DFT results

Crystal  System  Functional  Remark  Result
amorphous Si$_{3}$N$_{4}$ surface with 4.3 NH$_{2}$ nm⁻² and 4.3 NH nm⁻²  reaction N-H* + Ru(EtCp)2 → N-Ru(EtCp)* + EtCpH (Ru(EtCp)2 = bis(ethylcyclopentadienyl)ruthenium) at a full inhibitor layer of dichlorodimethylsilane (bound by SiMe2Cl2 + H* → SiC2H6Cl* + HCl; 2.6 per nm²), less one molecule per cell,, 1.16 nm² cell, gas at 10 Pa  transition-state theory on rev-vdW-DF2//r2SCAN+rVV10  not checked against measurements; its edge-sharing tetrahedra may be unusually reactive; one patch of a glass that a learned potential made; the slab has a lower form; with estimated vibrations  log10 of the net rate per site in s⁻¹ at 150 °C, ignoring competing reactions -23.4; log10 of the net rate per site in s⁻¹ at 250 °C, ignoring competing reactions -19.2; log10 of the net rate per site in s⁻¹ at 350 °C, ignoring competing reactions -16.3
OH-terminated amorphous Al$_{2}$O$_{3}$ (7.2 OH nm⁻²)  surface O atom (bonded to H and 2 Al; donating an H bond to O; 2.5 Å below the adsorbate-free surface's top heavy atom) beside intact adsorbed GaCl3, coverage 0.90 per nm²  r2SCAN+rVV10  one small patch, and a learned potential made the glass; the surface is metastable, as it has a lower form; a bond of the surface opens  r(O-H) 1.00 angstrom; smallest bond length d(O–Al) 1.78 angstrom; max. O-Al bond distance 1.80 angstrom; H···O distance of the donated hydrogen bond 1.68 angstrom